Computed values

crystal & system & functional & remark & effective coordination number of Ba & largest displacement of Ba from its ideal site [Å] & mean bond length of Ti [Å] & shortest bond of Ti [Å] & effective coordination number of Ti & largest displacement of Ti from its ideal site [Å] \\
\hline
Sr-site-substituted SrTiO$_{3}$ in the perovskite structure (4 Ba per 8 f.u.) & one quasi-random cell, (110) film at 0% biaxial strain, space group Cc & r²SCAN+rVV10 & not checked against measurements; for one orientation of the dopants & 11.9 & 0.07 & 1.955 & 1.878 & 5.6 & 0.15 \\